First-principles data

Formula; Space group; System; Theory; Result
ThAu2Al2; P4/nmm; neutral Au-on-Th antisite, 30-atom cell, from the pure elements; r²SCAN; formation energy 4.0 eV
IrCo2Ni; -; (100) thin film, film thickness ca. 10 Å, Miller indices {100} in the underlying tetragonal lattice, Al substitution at the outermost Co positions; RPBE; "density of states within about 0.2 eV of the Fermi level 1.273 states/eV per atom; spin polarisation near the Fermi level -35.33 %; largest spin moment on one atom 1.776 μB"